DFT results

We ran ωB97M-V/SMD//B3LYP-D4 on Ge–O bond cleavage in Ge(OH)F2-OSiH3 (a cluster model of SiGe oxide) by HF in aqueous solution (3 further explicit waters, etchant at 1 mol/L, associative path) (remark: this method missed its lab check) and found that its TS4 electronic energy relative to infinitely separated reactants (Ge-O bond scission) is -57.8 kJ/mol and its Eel(product complex) − Eel(separated reactants) is -73.9 kJ/mol.